First-principles data

a-InGaZnO4, O atom (neighbours Ga at 1.88 Å (which has 4 O), Ga at 2.01 Å (5 O), Zn at 2.08 Å (5 O), In at 2.19 Å (6 O)), defect-free, quenched sample 6, 1 eV broadening, energy scale calibrated to ZnO's measured peak; r2SCAN with half a core hole (remark: not checked against measurements; a learned potential made the glass); O K-edge XAS peak cross-section (1st of 3 peaks): 1.17 Mb; O K-edge absorption cross section at the 2nd of 3 peaks: 0.81 Mb; O K-edge XAS peak height (absolute cross section, 3rd of 3 peaks): 0.71 Mb
amorphous mixed oxide of indium, gallium and zinc in the atomic proportions 1:1:2, O atom (neighbours In at 2.12 Å (which has 6 O), Zn at 2.14 Å (5 O), In at 2.16 Å (5 O), Zn at 2.17 Å (5 O)), defect-free, quenched sample 2, 1 eV broadening, energy scale calibrated to ZnO's measured peak; r2SCAN with half a core hole (remark: not checked against measurements; a learned potential made the glass); O K-edge XAS peak cross-section (1st of 2 peaks): 1.07 Mb; O K-edge absorption cross section at the 2nd of 2 peaks: 0.41 Mb
amorphous mixed oxide of indium, gallium and zinc in the atomic proportions 2:1:2, O atom (neighbours Ga at 1.88 Å (which has 4 O), Zn at 2.07 Å (4 O), In at 2.25 Å (6 O), In at 2.37 Å (5 O); 2.31 Å from the defect) at an O vacancy (charge +2; the missing O was bonded to 2 In and 1 Zn; nearest metals In at 2.1 Å, In at 2.4 Å, Zn at 2.7 Å, Ga at 3.1 Å and Zn at 3.4 Å), 1 eV broadening, energy scale calibrated to ZnO's measured peak; r2SCAN with a full core hole (remark: not checked against measurements; a learned potential made the glass); O K-edge XAS peak cross-section (1st of 3 peaks): 1.06 Mb; O K-edge absorption cross section at the 2nd of 3 peaks: 1.05 Mb; O K-edge XAS peak height (absolute cross section, 3rd of 3 peaks): 0.31 Mb
amorphous In-Zn oxide (In:Zn = 1:3), O atom (neighbours Zn at 1.96 Å (which has 4 O), In at 2.18 Å (6 O), In at 2.26 Å (6 O), In at 2.38 Å (6 O); 3.27 Å from the defect) at an O vacancy (charge 0; the missing O was bonded to 1 In and 3 Zn; nearest metals Zn at 1.8 Å, Zn at 1.8 Å, Zn at 1.8 Å, In at 2.2 Å and Zn at 3.1 Å), 1 eV broadening, energy scale calibrated to ZnO's measured peak; LAK with a full core hole on r2SCAN geometries (remark: not checked against measurements; a learned potential made the glass; includes a lasting rearrangement of the glass); O K-edge XAS peak cross-section (1st of 2 peaks): 0.80 Mb; O K-edge absorption cross section at the 2nd of 2 peaks: 0.89 Mb
amorphous In-Ga-Zn oxide (In:Ga:Zn = 5:1:3), O atom (neighbours Ga at 1.85 Å (which has 4 O), In at 2.06 Å (4 O), In at 2.14 Å (5 O); 2.52 Å from the defect) at an O vacancy (charge 0; the missing O was bonded to 4 In; nearest metals In at 1.8 Å, In at 2.2 Å, In at 2.3 Å, In at 2.5 Å and In at 3.7 Å), 1 eV broadening, energy scale calibrated to ZnO's measured peak; r2SCAN with half a core hole (remark: not checked against measurements; a learned potential made the glass); O K-edge XAS peak cross-section (1st of 4 peaks): 0.88 Mb; O K-edge absorption cross section at the 2nd of 4 peaks: 0.76 Mb; O K-edge XAS peak height (absolute cross section, 3rd of 4 peaks): 0.79 Mb; cross section at the 4th of 4 maxima in the O K-edge XANES: 0.66 Mb
amorphous mixed oxide of indium, gallium and zinc in the atomic proportions 2:1:1, O atom (neighbours Zn at 1.97 Å (which has 4 O), In at 2.06 Å (5 O), In at 2.12 Å (5 O)), defect-free, quenched sample 1, 1 eV broadening, energy scale calibrated to ZnO's measured peak; LAK with a full core hole on r2SCAN geometries (remark: not checked against measurements; a learned potential made the glass); O K-edge XAS peak cross-section (1st of 4 peaks): 0.93 Mb; O K-edge absorption cross section at the 2nd of 4 peaks: 0.70 Mb; O K-edge XAS peak height (absolute cross section, 3rd of 4 peaks): 0.66 Mb; cross section at the 4th of 4 maxima in the O K-edge XANES: 0.33 Mb
amorphous In-Ga oxide (In:Ga = 3:1), O atom (neighbours Ga at 1.81 Å (which has 5 O), In at 2.08 Å (5 O), In at 2.09 Å (6 O)), defect-free, quenched sample 1, 1 eV broadening, energy scale calibrated to ZnO's measured peak; LAK with a full core hole on r2SCAN geometries (remark: not checked against measurements; a learned potential made the glass); O K-edge XAS peak cross-section (1st of 3 peaks): 0.90 Mb; O K-edge absorption cross section at the 2nd of 3 peaks: 0.77 Mb; O K-edge XAS peak height (absolute cross section, 3rd of 3 peaks): 0.55 Mb
a-In2O3, O atom (neighbours In at 2.14 Å (which has 5 O), In at 2.16 Å (5 O), In at 2.18 Å (6 O), In at 2.24 Å (5 O)), defect-free, quenched sample 1, 1 eV broadening, energy scale calibrated to ZnO's measured peak; LAK with a full core hole on r2SCAN geometries (remark: not checked against measurements; a learned potential made the glass); O K-edge XAS peak cross-section (1st of 4 peaks): 1.04 Mb; O K-edge absorption cross section at the 2nd of 4 peaks: 0.86 Mb; O K-edge XAS peak height (absolute cross section, 3rd of 4 peaks): 0.34 Mb; cross section at the 4th of 4 maxima in the O K-edge XANES: 0.32 Mb
amorphous mixed oxide of indium, gallium and zinc in the atomic proportions 3:1:2, O atom (neighbours In at 2.08 Å (which has 6 O), In at 2.10 Å (5 O), In at 2.10 Å (5 O)), defect-free, quenched sample 4, 1 eV broadening, energy scale calibrated to ZnO's measured peak; r2SCAN with a full core hole (remark: not checked against measurements; a learned potential made the glass); O K-edge XAS peak cross-section (1st of 3 peaks): 0.77 Mb; O K-edge absorption cross section at the 2nd of 3 peaks: 0.58 Mb; O K-edge XAS peak height (absolute cross section, 3rd of 3 peaks): 0.84 Mb
amorphous In-Ga-Zn oxide (In:Ga:Zn = 4:1:1), O atom (neighbours In at 2.06 Å (which has 5 O), In at 2.13 Å (5 O), In at 2.21 Å (5 O), In at 2.45 Å (5 O); 2.4 Å from the defect) at an O vacancy (charge +2; the missing O was bonded to 2 In and 2 Ga; nearest metals Ga at 2.2 Å, In at 2.3 Å, In at 2.5 Å, Ga at 2.8 Å and Zn at 3.3 Å), 1 eV broadening, energy scale calibrated to ZnO's measured peak; LAK with a full core hole on r2SCAN geometries (remark: not checked against measurements; a learned potential made the glass; includes a lasting rearrangement of the glass); O K-edge XAS peak cross-section (1st of 4 peaks): 1.14 Mb; O K-edge absorption cross section at the 2nd of 4 peaks: 0.68 Mb; O K-edge XAS peak height (absolute cross section, 3rd of 4 peaks): 0.44 Mb; cross section at the 4th of 4 maxima in the O K-edge XANES: 0.44 Mb
a-InZnO (In:Zn = 1:1), O atom (neighbours Zn at 2.07 Å (which has 5 O), Zn at 2.09 Å (4 O), In at 2.12 Å (6 O), In at 2.18 Å (6 O)), defect-free, quenched sample 4, 1 eV broadening, energy scale calibrated to ZnO's measured peak; LAK with a full core hole on r2SCAN geometries (remark: not checked against measurements; a learned potential made the glass); O K-edge XAS peak cross-section (1st of 4 peaks): 0.99 Mb; O K-edge absorption cross section at the 2nd of 4 peaks: 0.96 Mb; O K-edge XAS peak height (absolute cross section, 3rd of 4 peaks): 0.58 Mb; cross section at the 4th of 4 maxima in the O K-edge XANES: 0.52 Mb
amorphous mixed oxide of indium, gallium and zinc in the atomic proportions 4:2:3, O atom (neighbours Ga at 1.82 Å (which has 4 O), Zn at 2.04 Å (3 O), In at 2.10 Å (5 O); 2.38 Å from the defect) at an O vacancy (charge +2; the missing O was bonded to 2 In, 1 Ga and 1 Zn; nearest metals Zn at 1.8 Å, Ga at 2.5 Å, In at 2.6 Å, In at 2.7 Å and Zn at 3.5 Å), 1 eV broadening, energy scale calibrated to ZnO's measured peak; r2SCAN with half a core hole (remark: not checked against measurements; a learned potential made the glass; the structure isn't a minimum in HSE06); O K-edge XAS peak cross-section (1st of 4 peaks): 0.84 Mb; O K-edge absorption cross section at the 2nd of 4 peaks: 1.05 Mb; O K-edge XAS peak height (absolute cross section, 3rd of 4 peaks): 1.07 Mb; cross section at the 4th of 4 maxima in the O K-edge XANES: 0.67 Mb
amorphous In-Ga-Zn oxide (In:Ga:Zn = 2:2:1), O atom (of a hydroxyl; neighbours Ga at 2.02 Å (which has 5 O), Zn at 2.07 Å (4 O), In at 2.48 Å (6 O); H at 0.979 Å; 0.98 Å from the defect) at interstitial H (charge +1; as a hydroxyl; nearest metals Ga at 2.5 Å, Zn at 2.6 Å, In at 2.8 Å, In at 2.8 Å and In at 3.0 Å), 1 eV broadening, energy scale calibrated to ZnO's measured peak; LAK with a full core hole on r2SCAN geometries (remark: not checked against measurements; a learned potential made the glass); O K-edge XAS cross section at the maximum of the sole peak: 1.44 Mb
amorphous mixed oxide of indium, gallium and zinc in the atomic proportions 5:1:6, O atom (neighbours Zn at 1.88 Å (which has 4 O), Zn at 2.00 Å (5 O), In at 2.13 Å (7 O), Zn at 2.32 Å (5 O)), defect-free, quenched sample 1, 1 eV broadening, energy scale calibrated to ZnO's measured peak; r2SCAN with a full core hole (remark: not checked against measurements; a learned potential made the glass); O K-edge XAS peak cross-section (1st of 3 peaks): 0.94 Mb; O K-edge absorption cross section at the 2nd of 3 peaks: 0.76 Mb; O K-edge XAS peak height (absolute cross section, 3rd of 3 peaks): 0.53 Mb
amorphous mixed oxide of indium, gallium and zinc in the atomic proportions 1:3:2, O atom (neighbours Zn at 1.89 Å (which has 4 O), Zn at 1.92 Å (4 O), Zn at 2.03 Å (4 O), Ga at 2.07 Å (5 O)), defect-free, quenched sample 4, 1 eV broadening, energy scale calibrated to ZnO's measured peak; r2SCAN with half a core hole (remark: not checked against measurements; a learned potential made the glass); O K-edge XAS peak cross-section (1st of 2 peaks): 1.04 Mb; O K-edge absorption cross section at the 2nd of 2 peaks: 1.01 Mb
a-InGaO (In:Ga = 1:1), O atom (neighbours Ga at 1.83 Å (which has 5 O), In at 2.05 Å (5 O), In at 2.12 Å (5 O)), defect-free, quenched sample 4, 1 eV broadening, energy scale calibrated to ZnO's measured peak; r2SCAN with half a core hole (remark: not checked against measurements; a learned potential made the glass); O K-edge XAS cross section at the maximum of the sole peak: 1.50 Mb